Simulation summary

tantalum molybdenum nitride Ta2MoN5 (space group P321, no. 150); r²SCAN; heat of formation -0.8 eV/atom
thallium silicide Tl5Si2 (space group Cmmm, no. 65); r²SCAN; net spin moment 0.0 Bohr magnetons per atom
nickel iridium antimonide Ni3IrSb8 (space group P2/m, no. 10); r²SCAN; mean atomic volume 22 A^3/atom
Rh4Cu intermetallic (space group R-3m, no. 166); r²SCAN; net spin moment 0.0 Bohr magnetons per atom
Cs4Cu5In2HfF24 (space group P-1); r2SCAN+U; crystallographic density Dx 4.77 g/cm³
titanium oxide Ti6O (space group P-31m, no. 162); PBEsol+DMFT at 600 K with a fixed double counting, paramagnetic; DMFT spectral gap in the paramagnetic state 0.0 eV; m*/m_band (DMFT) 1.21; coefficient of the T-linear electronic heat capacity per formula unit in DMFT 13.1 mJ/(mol K²); instantaneous local moment from dynamical mean-field theory 1.64 μ_B; long-lived local magnetic moment (DMFT) 0.11 μ_B
titanium molybdenum fluoride TiMoF8 (space group Cmmm, no. 65); r2SCAN+U+rVV10; maximum local magnetic moment 1.03 μ_B; magnetisation μ0M 0.00 T; energy by which FM order is favored over the best competing order -4.7 meV per magnetic atom
Be4MnO5 (space group Cmc21); r2SCAN+U; crystallographic density Dx 3.64 g/cm³; decomposition energy ΔEd (compound minus competing phases) 67 meV atom⁻¹
magnesium mercury oxide Mg2HgO3 (space group R-3m, no. 166); r2SCAN+rVV10; crystallographic density Dx 7.06 g/cm³; decomposition energy ΔEd (compound minus competing phases) 22 meV atom⁻¹; cohesive energy per atom 4.30 eV/atom
CuHfVO5 (space group P21/c); r²SCAN; heat of formation -2.5 eV/atom
ZrFeAl4 (space group Cmcm); r²SCAN; crystallographic density Dx 4.36 g/cm³; decomposition energy ΔEd (compound minus competing phases) 166 meV atom⁻¹; cohesive energy per atom 4.41 eV/atom; Fermi-level density of states 0.39 per eV per atom
Co2NiIr3 intermetallic (space group P-62m, no. 189), (11-21)-oriented surface; r²SCAN; specific surface energy 2.6 J m-2
AlCo4Fe4MnTi3Si3 (space group Fm-3m, no. 225); r²SCAN; crystallographic density Dx 6.98 g/cm³; decomposition energy ΔEd (compound minus competing phases) 52 meV atom⁻¹; cohesive energy per atom 5.01 eV/atom; Fermi-level density of states 0.14 per eV per atom
actinium tantalum oxide AcTaO4 (space group C2/c, no. 15); r²SCAN; bulk modulus 103 GPa
TlFeO4C (space group P2/c, no. 13); r2SCAN+U; heat of formation -1.4 eV/atom
tantalum tungsten nitride TaW2N5 (space group C2/m, no. 12); r²SCAN; net spin moment 0.0 Bohr magnetons per atom
hafnium carbide Hf5C2 (space group Cm, no. 8); r²SCAN; crystallographic density Dx 12.74 g/cm³; decomposition energy ΔEd (compound minus competing phases) 19 meV atom⁻¹; cohesive energy per atom 7.36 eV/atom; Fermi-level density of states 0.40 per eV per atom
Al4Fe4Ba4Li8As11P (space group Cmm2, no. 35); r²SCAN; mean atomic volume 20 A^3/atom
Li2MnC2O8 (space group C2/c, no. 15); r2SCAN+U; maximum local magnetic moment 2.67 μ_B; magnetisation μ0M 0.00 T; energy by which FM order is favored over the best competing order -37 meV per magnetic atom
barium copper scandium sulfide BaCuScS3 (space group Cmcm, no. 63); r²SCAN; crystallographic density Dx 4.43 g/cm³; decomposition energy ΔEd (compound minus competing phases) -67 meV atom⁻¹; cohesive energy per atom 5.03 eV/atom
zirconium titanium niobium nitride ZrTi2Nb2N5 (space group P-6m2, no. 187); r²SCAN; heat of formation -1.7 eV/atom
Lu3Ni3Bi4 (space group I-43d); r²SCAN; heat of formation -0.5 eV/atom
bismuth iridium oxide BiIrO3 (space group Cmcm, no. 63); r2SCAN+rVV10; net spin moment 0.0 Bohr magnetons per atom
magnesium niobium silicide MgNb2Si (space group Fmm2, no. 42); r²SCAN; crystallographic density Dx 5.53 g/cm³; decomposition energy ΔEd (compound minus competing phases) 62 meV atom⁻¹; cohesive energy per atom 5.24 eV/atom; Fermi-level density of states 0.58 per eV per atom
cobalt nickel silicide CoNi3Si4 (space group Pm, no. 6); r2SCAN+DMFT at 600 K with a fixed double counting; magnetic-ion character at the poorer band edge in DMFT, set to 0 if gapless or if a wide band determines the gap 0.00 %
Ni9N (space group P-31m); r²SCAN; net spin moment 0.0 Bohr magnetons per atom
strontium lutetium copper telluride SrLuCuTe3 (space group Cmcm, no. 63); an optimally tuned hybrid with spin-orbit coupling; theoretical bandgap energy 1.3 eV
AlMn2O2F3 (space group Pca2_1, no. 29); r2SCAN+U; maximum local magnetic moment 4.21 μ_B; magnetisation μ0M 0.00 T; energy by which FM order is favored over the best competing order -17 meV per magnetic atom
yttrium zinc selenide Y2Zn2Se5 (space group P-4m2, no. 115); PET-MAD, harmonic, on a structure that the potential relaxed and DFT didn't; lowest Γ-point optical phonon frequency from a machine-learned potential (negative if imaginary) 52 1/cm; MLIP highest zone-center phonon frequency without the non-analytical correction 238 1/cm; lowest cell-doubling zone-boundary phonon frequency (MLIP, imaginary modes shown as negative) 28 1/cm; largest imaginary phonon frequency from a machine-learning potential (given as negative, 0 if none) 0 1/cm; MLIP maximum phonon frequency 242 1/cm; average phonon frequency from a machine-learning interatomic potential 147 1/cm
Tc2Ti2Sr3BaO12(100) (space group P4/mmm, no. 123); r²SCAN (remark: may be polar); specific surface energy 1.7 J m-2
Ti3TaC4 (space group Pm-3m); r²SCAN; crystallographic density Dx 7.43 g/cm³; decomposition energy ΔEd (compound minus competing phases) 0 meV atom⁻¹; cohesive energy per atom 7.52 eV/atom; Fermi-level density of states 0.21 per eV per atom
MgCoNi intermetallic (space group Imma, no. 74), (001)-oriented surface; r²SCAN; specific surface energy 1.9 J m-2